Calculated properties

Calculations on the band of the O-H stretch of OH bonded to Si (one mode per cell) at the reacting site before the step O-SiMe3* + AlMe3 → O-AlMe2* + SiMe4 (earlier: SiMe3(NMe2) binds at O-H and loses NMe2 as HNMe2) on α-cristobalite SiO2(101) surface with 4.9 single silanol groups per nm² (1.6 nm² supercell) with r²SCAN+rVV10 yield a d_avg of the bonds involved in the stretching mode of 0.963 Å and a Cartesian harmonic force constant k coupling the two atoms along their bond of 48.9 eV/Å². Calculations on the band of the symmetric C-H stretch of CH2 bonded to Al and C (one mode per cell) at the reacting site after the step O-H* + AlEt3 → O-AlEt2* + C2H6 on hydroxylated monoclinic HfO2(-111) with terminal and bridging OH densities of 2.3 and 2.3 nm⁻² respectively (1.3 nm² supercell) with rev-vdW-DF2 (remark: the product may have lower forms) yield a d_avg of the bonds involved in the stretching mode of 1.108 Å. With r²SCAN+rVV10, we obtain for the band of the antisymmetric C-H stretch of CH3 bonded to N (the lower in wavenumber of 2 such; 4 modes per cell) at the reacting site before the step N-Hf(NH2)(NMe2)2* + NH3 → N-Hf(NH2)2(NMe2)* + HNMe2 (earlier: Hf(NMe2)4 binds at N-H and loses NMe2 as HNMe2, then NH3 replaces the grafted group's NMe2 with NH2, releasing HNMe2) on NH2/NH-terminated β-Si3N4(0001) (6.0 NH2 nm⁻², 6.0 NH nm⁻²) (1.5 nm² supercell) a d_avg of the bonds involved in the stretching mode of 1.104 Å and a Cartesian harmonic force constant k coupling the two atoms along their bond of 26.5 eV/Å². With rev-vdW-DF2, we obtain for the band of the symmetric Ru-N stretch of NH2 bonded to two Ru (one mode per cell) at the reacting site before the step NH2* → NH* + H* (earlier: NH2 is adsorbed alone) on pristine Ru(0001) slab (1.0 nm² supercell) a d_avg of the bonds involved in the stretching mode of 2.113 Å.